Within HISS, In<sub>2</sub>GaTeSe<sub>2</sub> (space group P3m1) (+0.8% strain applied along the [11-20] axis) is found to have a theoretical minimum direct energy gap of 1.004 eV.